Ir3Si4 (Pnma) / optB88-vdW//rev-vdW-DF2 (remark: not checked against measurements) / Gibbs free energy of formation at 200 °C (harmonic approximation) -0.565 eV per atom / Gibbs free energy of formation at 300 °C (harmonic approximation) -0.564 eV per atom / Gibbs free energy of formation at 400 °C (harmonic approximation) -0.564 eV per atom
ZnGaInO$_4$ (P2/m), Sn substituting for Ga neighboring N substituting for O, Ga and Zn ordered in rows, charge +1, spin 1/2, on the O site with 2 Ga and 2 Zn at a mean 2.03 Å, about C1 symmetry, nucleus: N with 1 Ga at 1.92 Å, 1 Zn at 1.98 Å and 1 Sn at 2.03 Å, part of the defect and with the most spin / PBEsol on HSE06 geometries / isotropic ¹⁴N hfcc 21.5 MHz / b(¹⁴N) in A∥ = a + 2b 32.0 MHz / ¹⁴N nuclear quadrupole coupling constant 3.01 MHz / net unpaired spin inside the atomic Voronoi polyhedron 0.687 electrons
gas-phase oxidative addition Rh(C2H4)Cp + NH3 → RhH(C2H4)(NH2)Cp / ωB97X-D3(BJ) / ΔS‡(298 K, 1 bar) relative to separated reactants on the singlet surface -154.0 J/(mol K) / ZPE(TS) − ΣZPE(isolated reactants) for the singlet path 0.9 kJ/mol
dissociative electron attachment to gas-phase AcOH forming CH$_3$⁻ and HOCO, parent molecule: acetic acid / ωB97M-V//ωB97X-D3(BJ) (remark: not checked against measurements) / thermochemical threshold at 0 K 4.05 eV
an isolated pair of neutral Y and Hf atoms, lowest electronic state found, head-on collision, by centre-of-mass energy / scalar-relativistic Hartree-Fock (remark: not checked against measurements) / minimum internuclear distance at a collision energy of 300 eV 0.939 Å / minimum internuclear distance at a collision energy of 1000 eV 0.693 Å / minimum internuclear distance at a collision energy of 3000 eV 0.513 Å
Mo thermal ALD on Mo(110) with Mo(PF$_3$)$_6$ as the precursor and HCOOH as the co-reactant, doses: 10 Pa for 2 s then 100 Pa for 10 s, with 5 s purges / a mean-field microkinetic model on r2SCAN+rVV10//rev-vdW-DF2 (worse than guessing on published processes) (remark: this model missed its lab check; saturation is unsure, as dense layers rebuild the surface; no growth of Mo, with solid MoO2 favoured; that may be false, as this functional puts deposition too far uphill) / net Mo deposition per ALD cycle at 100 °C 0.00 atoms/nm² / net Mo deposition per ALD cycle at 200 °C 0.00 atoms/nm² / net Mo deposition per ALD cycle at 300 °C 0.00 atoms/nm² / net Mo deposition per ALD cycle at 400 °C 0.00 atoms/nm²
θ-Al$_2$O$_3$ (C2/m), O vacancy, in its lowest form at each charge / DD-r2SCAN (remark: its two charges lie on unlike sites or axes; not checked against measurements) / (2+/0) thermodynamic transition level above the valence band edge 4.49 eV / pressure derivative of the (+2/0) level position above the valence-band maximum -11 meV/GPa / d[E$_C$ − ε(+2/0)]/dP 56 meV/GPa
the gas-phase dissociative electron attachment e⁻ + Ru(acac)(CO)2 → Ru(acac)(CO)⁻ + CO, acac: acetylacetonato / r2SCAN-D4//ωB97X-D3(BJ) (remark: not checked against measurements; a ground state's spin is unsure) / thermochemical threshold at 0 K 1.31 eV
4H-SiC, O in an interstitial position neighboring H in an interstitial position, 4H polytype, charge 0, spin 1/2, about C1 symmetry, nucleus: C with 4 Si at 1.87 to 1.90 Å, 4.48 Å from the atom with the most spin / PBEsol on HSE06 geometries (remark: this charge is never the stable one) / carbon-13 contact hyperfine coupling 24.2 MHz / dipolar ¹³C hyperfine coupling constant T (A∥ = a$_{iso}$ + 2T) 0.92 MHz / net unpaired spin inside the atomic Voronoi polyhedron 0.011 electrons
C vacancy with N in place of Si beside it near the interface of SiO2 on the polar faces of 4H-SiC, 3.8 Å into the 4H-SiC from interface 1, the Si face, (0001), of 4H-SiC against SiO2 / HSE (remark: one site in one model; the defect moves or rebonds away from this site; a broken-symmetry spin state; this method missed its lab check) / C$\bar{1}$3 Fermi-contact coupling constant of the atom with the highest spin density, charge state 0 70.8 MHz
AlMe3 adsorbed on Si(100)-(2×1), with one OH and one H on each dimer, and every OH on the same side of the row, coverage 0.85 per nm², intact / ωB97M-V//r2SCAN+rVV10 (remark: not checked against measurements; counts from the monomer, though the vapour can be largely dimers; at best metastable, as a reacted form is lower in r2SCAN+rVV10) / ΔE$_{ads}$ (negative means binding) -1.34 eV
amorphous Si$_3$N$_4$ surface with 4.3 NH$_2$ nm⁻² and 4.3 NH nm⁻², MoO2Cl2 adsorbed on a full inhibitor layer of 1,2,4-triazole (bound by triazole + NH2* → C2H2N3* + NH3; 3.4 per nm²), 1.16 nm² cell / transition-state theory on optB88-vdW//r2SCAN+rVV10 (remark: not checked against measurements; one patch of a glass that a learned potential made; the slab has a lower form; with estimated vibrations) / Arrhenius activation energy of molecular desorption at 400 °C 1.28 eV / log10(k$_{des}$/s⁻¹) for molecular desorption at 250 °C 5.4 / log10(k$_{des}$/s⁻¹) for molecular desorption at 400 °C 8.2 / log10(k$_{des}$/s⁻¹) for molecular desorption at 550 °C 9.9
an isolated pair of neutral B and Mn atoms, lowest electronic state found, classical scattering by the repulsive part of the potential, by centre-of-mass energy / scalar-relativistic ωB97M-V (remark: not checked against measurements) / σ$_{MT}$(E = 100 eV) 1.77 Å² / σ$_{MT}$(E = 300 eV) 0.995 Å² / σ$_{MT}$(E = 1000 eV) 0.429 Å² / σ$_{MT}$(E = 3000 eV) 0.171 Å²
adsorbed N$_2$ on Si-terminated TaSi$_2$(10$\bar{1}$2) / rev-vdW-DF2 (remark: this method missed its lab check on binding energies) / free energy of adsorption with harmonic vibrational contributions at 200 °C and 10 Pa 0.72 eV / free energy of adsorption with harmonic vibrational contributions at 300 °C and 10 Pa 0.94 eV / free energy of adsorption with harmonic vibrational contributions at 400 °C and 10 Pa 1.16 eV
gaseous RhHCp(OH)(CO) / ωB97X-D3(BJ) / molecular dipole moment 3.64 D
bare (110)-oriented tungsten surface, C atom (in C4H9S; bonded to 2 H, C and S) of reacted BuSH (split into C4H9S (on W) and H (on W)), coverage 0.88 per nm² / PBEsol ΔSCF on r2SCAN+rVV10 geometries (remark: its lab check passed, but had no case like this; other products may be lower) / E$_B$(C 1s) (E$_F$ = 0, calibrated to one experimental line) 284.96 eV
the gas-phase dissociation GaMe2(OSiMe3) → GaMe2 + OSiMe3 / r2SCAN-D4//ωB97X-D3(BJ) (remark: not checked against measurements) / energy required to break the bond at T = 0 K 4.64 eV
reaction CH$_3$CH(CH$_2$)NC(CH$_3$)NCH(CH$_3$)CH$_3$* + O* → CH$_3$CH(CH)NC(CH$_3$)NCH(CH$_3$)CH$_3$* + OH* on the Co(0001) surface / rev-vdW-DF2 (remark: this method missed its lab check) / E$_a$ relative to separately adsorbed reactants 1.18 eV
adsorbed Al(CH$_3$)$_3$ on Al-terminated RuAl(100) / rev-vdW-DF2 / zero-point energy change on adsorption (ΔZPE) 0.05 eV / sum of net atomic Bader charges over the adsorbate -0.35 e / adsorption-induced work function shift Δφ for a surface area of 1.07 nm² per adsorbate 0.02 eV / highest unscaled harmonic adsorbate frequency ω$_{max}$ 3002 cm^-1
Cu (Fm$\bar{3}$m), mode I cleavage on (110), cut between atomic planes 1.26 Å apart / r²SCAN / traction at a rigid opening displacement of 0.15 Å 12.6 GPa / traction at a rigid opening displacement of 0.3 Å 19.2 GPa / traction at a rigid opening displacement of 0.45 Å 22.1 GPa / traction at a rigid opening displacement of 0.56 Å 22.5 GPa / traction at a rigid opening displacement of 0.6 Å 22.5 GPa / traction at a rigid opening displacement of 0.8 Å 21.5 GPa
TaN (P$\bar{6}$m2), self-supporting film (orientation (10$\bar{1}$0), thickness 1.27 nm), 10 atomic layers, unlike faces with the top one Ta-terminated, 300 K, current along [1-210] / PBEsol + non-self-consistent spin-orbit coupling on rescaled r2SCAN geometries (remark: not checked against measurements; a slightly lower magnetic state may exist) / ballistic conductance per unit width for a Fermi level shift of -0.2 eV 9.71 G₀/nm / ballistic conductance per unit width for a Fermi level shift of -0.1 eV 9.53 G₀/nm / ballistic conductance per unit width for a Fermi level shift of +0.1 eV 7.31 G₀/nm / ballistic conductance per unit width for a Fermi level shift of +0.2 eV 6.85 G₀/nm
Al(N(CH$_3$)$_2$)2(acac)* → Al(N(CH$_3$)$_2$)(acac)* + N(CH$_3$)$_2$* on the Al/Co-terminated CoAl(110) surface, acac: acetylacetonate / harmonic transition-state theory on optB88-vdW//rev-vdW-DF2 (remark: the same calculation in rev-vdW-DF2 missed its lab check on barriers; the program warned about an electronic state) / log10 k$_f$(200 °C) in s⁻¹ 3.7 / log10 k$_f$(300 °C) in s⁻¹ 5.5 / log10 k$_f$(400 °C) in s⁻¹ 6.7 / log10 of the site-normalized backward rate constant in s⁻¹ at unit coverages, 300 °C 1.6 / log10 γ at 300 °C, γ = reaction probability per gas-surface collision 0.0
bare tungsten(110) versus amorphous SiO$_2$, OH coverage 4.1 nm⁻², initial uptake of trichloro(cyclopentadienyl)hafnium after the inhibitor acetylacetone (enol) (100 Pa; a layer with a one-molecule gap in each cell wherever it stays), precursor at 10 Pa / transition-state theory on rev-vdW-DF2//r2SCAN+rVV10 (no better than guessing on published processes) (remark: this method missed its lab check on sticking probabilities; first steps on ideal surfaces, not a film's selectivity; one patch of a glass that a learned potential made; the limits are for a further step that takes 1 s or no time; the slab has a lower form; this approach missed its lab check on selectivity; uptake on SiO2 may be too low; uptake on W(110) may be too high) / lower bound on log10(r$_{uptake}$ on W(110) / r$_{uptake}$ on SiO$_2$) at 350 °C 0.4 / upper limit of log10 of the uptake rate on W(110) over that on SiO$_2$ at 350 °C 3.6
polar dissociation of an isolated MoF$_5$Cl molecule to MoF$_5$⁺ and Cl⁻ by electron impact / CCSD(T)//ωB97X-D3(BJ) (remark: not checked against measurements; some of this molecule's thresholds have a large triples correction) / thermochemical threshold at 0 K 8.60 eV